RPBE on rescaled r2SCAN geometries run on Ru2Al3 [I4/mmm], free-standing 0.63 nm diameter [110] nanowire, 10 atoms per repeat, as Al6Ru4 (remark: not checked against measurements) finished: excess energy over the bulk crystal (0 K) = 1.183 eV/atom, excess energy per nominal surface area (0 K) = 2.15 J/m²
PBEsol on rescaled r2SCAN geometries run on Al3Hf [I4/mmm], free-standing 1.88 nm thick (112) film, D022 structure, 8 atomic layers (remark: not checked against measurements) finished: excess energy over the bulk crystal (0 K) = 0.192 eV/atom, excess energy per nominal surface area (0 K) = 1.70 J/m²
RPBE on rescaled r2SCAN geometries run on orthorhombic Ru₂Si [Pnma], freestanding (100) thin film (t = 0.7 nm), 16 atomic layers, both faces Ru-terminated and cut 0.18 Å above the next Si layer (remark: not checked against measurements) finished: excess energy over the bulk crystal (0 K, surplus atoms referred to diamond Si) = 0.398 eV/atom, excess energy per nominal surface area (0 K, surplus atoms referred to diamond Si) = 1.69 J/m²
PBEsol on rescaled r2SCAN geometries run on ScAl [Pm-3m], free-standing 0.84 nm thick (100) film, 5 atomic layers, both faces Al-terminated (remark: not checked against measurements) finished: excess energy over the bulk crystal (0 K, surplus atoms referred to Al metal) = 0.354 eV/atom, excess energy per nominal surface area (0 K, surplus atoms referred to Al metal) = 1.27 J/m²
RPBE on rescaled r2SCAN geometries run on tetragonal Mo₂N (dimolybdenum nitride) [I4₁/amd], freestanding (001) thin film (t = 1.19 nm), 18 atomic layers (remark: not checked against measurements) finished: excess energy over the bulk crystal (0 K) = 0.182 eV/atom, excess energy per nominal surface area (0 K) = 1.43 J/m²
PBEsol on rescaled r2SCAN geometries run on hexagonal Al₃Ir [P6₃/mmc], free-standing [0001] nanowire (d = 0.82 nm), 27 atoms per repeat, as Al20Ir7 (remark: not checked against measurements; partly reconstructed from the ideal cut) finished: excess energy over the bulk crystal (0 K, surplus atoms referred to Ir metal) = 0.777 eV/atom, excess energy per nominal surface area (0 K, surplus atoms referred to Ir metal) = 1.68 J/m²
PBEsol on rescaled r2SCAN geometries run on HfN [Fm-3m], free-standing 0.43 nm diameter [111] nanowire, 10 atoms per repeat, as Hf5N5 (remark: not checked against measurements) finished: excess energy over the bulk crystal (0 K) = 2.048 eV/atom, excess energy per nominal surface area (0 K) = 3.13 J/m²
PBEsol on rescaled r2SCAN geometries run on cubic OsAl [Pm-3m], freestanding (100) thin film (t = 1.05 nm), 7 atomic layers, both faces Al-terminated (remark: not checked against measurements) finished: excess energy over the bulk crystal (0 K, surplus atoms referred to Al metal) = 0.178 eV/atom, excess energy per nominal surface area (0 K, surplus atoms referred to Al metal) = 1.11 J/m²